formula  symmetry  system  functional  remark  result
amorphous SiO$_2$ surface with a coverage of 4.1 OH/nm²  -  etch step (*O)2SiF2 + PF5(g) → (*O)SiF3 + *OPF4 (PF5 breaking the Si-O back bond; once the site has reacted with 1 HF), at the silicon atom that originally has 1.57 and 1.58 Å Si-F bonds and 1.59 and 1.61 Å Si-O bonds, losing the 1.59 Å bond, 1.45 nm² per cell  transition-state theory on rev-vdW-DF2//r2SCAN+rVV10  r2SCAN+rVV10 missed its lab check on barriers; one patch of a glass that a learned potential made; one site of one small amorphous model; the surface is metastable, as it has a lower form  base-10 logarithm of the reaction rate in s⁻¹ per unoccupied site, starting from the gaseous reactant at 1 Torr and 25 °C -14.5; base-10 logarithm of the reaction rate in s⁻¹ per unoccupied site, starting from the gaseous reactant at 1 Torr and 250 °C -8.4; base-10 logarithm of the reaction rate in s⁻¹ per unoccupied site, starting from the gaseous reactant at 1 Torr and 600 °C -4.9; log base 10 of the per-second reaction rate constant of the adsorbed species at 25 °C -9.9; log base 10 of the per-second reaction rate constant of the adsorbed species at 250 °C -1.1; log base 10 of the per-second reaction rate constant of the adsorbed species at 600 °C 3.6
perovskite-type CaHfO$_3$  -  single-domain Pnma phase at 0 K, lattice fixed at its stress-free parameters, a ≤ b ≤ c in pseudocubic notation  r2SCAN+rVV10 with its own Born charges and ε∞  -  static dielectric tensor component ε$_{aa}$ 33.7; static dielectric tensor component ε$_{bb}$ 22.6; static dielectric tensor component ε$_{cc}$ 22.6
BaNiO3-type barium zirconium selenide  -  r2SCAN-optimized geometry  r2SCAN + Boltzmann transport with a constant mean free path  not checked against measurements; without dispersion, so weakly bound layers or chains may lie too far apart; its Fermi surface is small, so slight doping could change this greatly; it has a gap, or nearly one, in some functional, so may be no metal  transverse ordinary magnetoresistance Δρ/ρ$_0$ (three-axis mean, B × mean free path = 100 T·nm) 4.8 %; transverse ordinary magnetoresistance Δρ/ρ$_0$ (three-axis mean, B × mean free path = 1000 T·nm) 260 %; ordinary (orbital) longitudinal magnetoresistance averaged over three axes at a field–mean-free-path product of 100 T nm 0.44 %; ordinary (orbital) longitudinal magnetoresistance averaged over three axes at a field–mean-free-path product of 1000 T nm 2.1 %
the gas-phase dissociative ionization e⁻ + Sn(NEtMe)4 → Sn(NEtMe)3⁺ + NEtMe + 2 e⁻  -  -  B2GP-PLYP-D3(BJ)//ωB97X-D3(BJ)  not checked against measurements  thermochemical threshold at 0 K 8.43 eV
Si(110), with one H on each top Si atom versus amorphous SiO2 with 4.1 OH per nm²  -  initial uptake of B2H6 with no inhibitor, partial pressure of the precursor: 10 Pa  transition-state theory on ωB97M-V//r2SCAN+rVV10 (no better than guessing on published processes)  r2SCAN+rVV10 missed its lab check on sticking probabilities; first steps on ideal surfaces, not a film's selectivity; one patch of a glass that a learned potential made; the slab has a lower form; this approach missed its lab check on selectivity; uptake on H-terminated Si(110) may be too low  log10 of the uptake rate on H-terminated Si(110) over that on SiO2 (400 °C) -8.3; log10 of the uptake rate on H-terminated Si(110) over that on SiO2 (500 °C) -7.1; log10 of the uptake rate on H-terminated Si(110) over that on SiO2 (600 °C) -6.2
HCOO-covered Ru(10-15)  -  slab area 1.35 × 10⁻¹⁴ cm² per cell  rev-vdW-DF2  a forced packing, past saturation  coverage-dependent average formation energy per adsorbate, θ = 11.8 nm⁻², relative to H$_2$O, CH$_4$ and H$_2$ in the gas phase 1.63 eV
amorphous InGaZnO4 (cooled at 270 K/ps)  -  Zn atom (bonded to 4 O; 2.47 Å from the defect) at interstitial H (charge +1; as a hydroxyl; nearest metals Zn at 2.5 Å, In at 2.8 Å, In at 2.8 Å, Ga at 3.0 Å and In at 3.1 Å)  HSE06 on r2SCAN geometries  such values missed their lab check; a learned potential made the glass; the sign means little, as η is near 1  ⁶⁷Zn C_Q -21.2 MHz
wurtzite aluminum nitride  P6$_3$mc, #186  substitutional barium impurity at the aluminum site  hybrid DFT (HSE06)  not checked against measurements  300 K emission peak width (FWHM) for capture of a CBM electron by the 0 charge state 0.61 eV
the reaction Si2H6* → 2 SiH3* on Mo(110) precovered with 4.5 N(CH3)2 per nm²  -  1.12 nm² cell  rev-vdW-DF2  this method missed its lab check on clean surfaces' barriers; only an estimate, as no saddle converged  TS energy vs. gas-phase reactant 0.52 eV
OH-terminated amorphous Al$_2$O$_3$ (7.2 OH nm⁻²)  -  reaction O-H* + Mo(NMe2)4 → O-Mo(NMe2)3* + HNMe2 (Mo(NMe2)4 = tetrakis(dimethylamido)molybdenum) at a full inhibitor layer of (dimethylamino)trimethylsilane (bound by SiMe3(NMe2) + H* → SiC3H9* + C2H7N; 2.7 per nm²), less one molecule per cell,, 1.11 nm² surface unit cell, gas-phase pressure of 10 Pa  transition-state theory on optB88-vdW//r2SCAN+rVV10  not checked against measurements; its electronic state is in doubt; one patch of a glass that a learned potential made; the slab has a lower form; with estimated vibrations  lg(r$_{net}$ / s⁻¹) per site, competing pathways excluded, T = 150 °C -4.6; lg(r$_{net}$ / s⁻¹) per site, competing pathways excluded, T = 250 °C -4.6; lg(r$_{net}$ / s⁻¹) per site, competing pathways excluded, T = 350 °C -4.5
clean Si(001)-2×1, with one As atom just under the site  -  reaction BH3(g) → BH2* + H* (dissociative adsorption) at the two atoms of one dimer (bare Si and bare Si), 2.36 nm² cell  RPBE//r2SCAN+rVV10  not checked against measurements  E$_{ads}$ before reaction (negative = bound) -1.46 eV; product energy referenced to the separated reactants -1.42 eV
AlRe$_2$  I4/mmm, #139  disorder due to antisite defects, chemical long-range order -0.01 on a scale from 0 for random to 1 for ordered  LDA on PBEsol geometries  a cell changed shape, which a film might not allow  g(E$_F$), electronic density of states per atom at the Fermi level 0.56 states/(eV atom); energy per atom relative to the perfect crystal 0.258 eV atom⁻¹
gas-phase DEA channel SiCl$_2$(SH) + e⁻ → SiCl$_2$ + SH⁻  -  -  PBE0-D3(BJ)//ωB97X-D3(BJ)  not checked against measurements  thermochemical threshold at 0 K 0.00 eV
the reaction CH2OH* → CHOH* + H* on Ni(111)  -  -  rev-vdW-DF2  this method missed its lab check  activation barrier relative to the adsorbed reactant 0.43 eV
cluster of 4 Ir atoms on TiN(111) where the next N layer is replaced in full by O  -  most favorable adsorption geometry found, cluster unreacted with the surface  r2SCAN+rVV10  this method missed its lab check; rests on an intact structure that is metastable against reacting with the surface; an idealized termination  energy released per atom when isolated adatoms aggregate into the cluster (positive if exothermic) 2.50 eV; adatom detachment energy (one atom, final state an isolated adatom) 3.58 eV; ΔE of fission into supported clusters of size 2 and 2 4.05 eV
polar orthorhombic (Pca21) Hf$_{0.5}$Zr$_{0.5}$O$_2$ with Ca on 3.12% of the cation sites and compensating vacancies on 1.56% of the O sites  -  film orientation (001), -2% biaxial strain, Zr$_{16}$Hf$_{15}$CaO$_{63}$ simulation cell, one quasi-random structure  r2SCAN+rVV10  -  cell volume per cation 32.79 Å³; mean polar displacement of the anions from their fluorite sites 0.288 Å; average in-plane normal stress, (σ$_1$ + σ$_2$)/2, tension positive -9.8 GPa
breakdown of Hf(HI)(NH) already adsorbed on Hf/N-terminated HfN(100) into Hf(NH)* and HI*  -  -  optB88-vdW//rev-vdW-DF2  the same calculation in rev-vdW-DF2 missed its lab check; the program warned about an electronic state; freeing the products takes more than this barrier; a reactant or product has no intact minimum; further bonds break past the saddle  activation barrier relative to the adsorbed reactant 0.38 eV
baddeleyite-type hafnium dioxide  -  hydrogen at an interstitial site next to a substitutional indium impurity at the hafnium site, charge 0, atom: In with 7 O at 2.09 to 2.38 Å, part of the defect  r2SCAN ΔSCF  such values missed their lab check, which had only other elements  In 3d binding energy minus that of indium substituting for hafnium in charge state -1 0.40 eV; initial-state component of the In 3d XPS chemical shift, referenced to indium substituting for hafnium in the -1 charge state 0.38 eV; final-state component of the In 3d CLS (vs. In_Hf with q = -1) 0.02 eV
amorphous 1:3:2 indium-gallium-zinc oxide  -  O atom (bonded to 1 In, 2 Ga and 1 Zn; to 2 Ga and 1 Zn without the defect; 2.84 Å from the defect) at an O vacancy holding two H (charge +2; as one H on metal and a hydroxyl; the missing O was bonded to 2 Ga and 1 Zn; nearest metals Ga at 1.9 Å, Ga at 2.0 Å, Zn at 2.9 Å, Ga at 3.3 Å and Ga at 3.3 Å)  DFT (r2SCAN)  such values missed their lab check; a learned potential made the glass  ¹⁷O quadrupole coupling C_Q (eQV_zz/h) -3.79 MHz; quadrupolar asymmetry 0.77
molybdenum cluster (n = 4) on a bare ZrN(100) substrate  -  unreacted on the surface  r2SCAN+rVV10  this method missed its lab check  energy of the heaped or upright form less the flat-lying form 2.28 eV
Si$_{36}$O$_{75}$H$_6$ model of amorphous SiO$_2$ with a 1:6 OH-to-Si ratio  -  reaction Si-OH + H2 → Si-H + H2O of one molecule with one Si-OH bond, one representative site: d(Si–O) = 1.62 Å, ∠Si–O–H = 116°, attacked Si neighbors 4 O, leaving O neighbors 1 H + 1 Si  r2SCAN on r2SCAN+rVV10 geometries  not checked against measurements; the glass is a bond-switching model  reactant complex energy with respect to the isolated molecule and the empty glass 0.22 eV
Hf$_2$Si$_2$O$_5$N$_2$ glass  -  reaction Si-N + NH3 → Si-NH2 + H-N of one molecule with one Si-N bond, average of 3 typical bonds  rev-vdW-DF2 on r2SCAN+rVV10 geometries  the same calculation in r2SCAN+rVV10 missed its lab check on reaction energies; a learned potential made the glass; the search is unsure in glasses with a metal; at some sites the attacked bond doesn't fully break  reaction energy ΔE referenced to the isolated molecule and the bare glass, negative if favorable 1.17 eV
the Σ11 (113)[1-10] symmetric tilt grain boundary in CsCl-type RuAl  -  -  RPBE  not checked against measurements  γ$_{GB}$ 1.539 J/m2
molybdenum disilicide  I4/mmm, #139  C11b structure, (110)[1-11] shear at a constant hydrostatic pressure of 4 GPa, other stress components relaxed, stress and strain relative to the hydrostatic state  DFT (r2SCAN)  -  normal strain ε$_n$ across the shear plane at γ = 21% 2.8 %; normal strain ε$_n$ across the shear plane at γ = 24.5% 3.7 %; normal strain ε$_n$ across the shear plane at γ = 28% 4.6 %; normal strain ε$_n$ across the shear plane at γ = 31.5% 5.3 %